Q: What does HSE give for tetragonal TaSi₃C₂Ge₂ in P4̄m2 (remark: doubtful: it includes the strain energy of another functional's geometry)?
A: The heat of formation is 0.18 eV per atom.